{"compound": "h-BN", "system": "aluminum–beryllium defect pair (Al_B–Be_B), at the measured lattice, charge +1, spin 1, about C1 symmetry, nucleus: B with 3 N at 1.42 to 1.44 Å, 3.18 Å from the atom with the most spin", "method": "HSE06", "remark": "in a test radical the isotropic part was over 25% off the all-electron value", "smallest-magnitude principal value of the ¹¹B hyperfine tensor [MHz]": -8.17, "principal ¹¹B hyperfine coupling constant with the second-largest absolute value [MHz]": -10.4, "largest-magnitude principal value of the ¹¹B hyperfine tensor [MHz]": -14.8, "core polarisation term of the ¹¹B isotropic HFCC [MHz]": 2.06}
{"compound": "3C-SiC", "system": "boron–boron defect pair (B_C–B_Si), 3C polytype, charge +1, spin 1/2, about Cs symmetry, nucleus: B with 3 Si at 1.93 to 1.99 Å, part of the defect and with the most spin", "method": "HSE06", "remark": "probably depends on the cell's size; in a test radical the isotropic part was over 25% off the all-electron value", "smallest-magnitude principal value of the ¹¹B hyperfine tensor [MHz]": -19.9, "principal ¹¹B hyperfine coupling constant with the second-largest absolute value [MHz]": -22.0, "largest-magnitude principal value of the ¹¹B hyperfine tensor [MHz]": 44.4, "core polarisation term of the ¹¹B isotropic HFCC [MHz]": -29.2}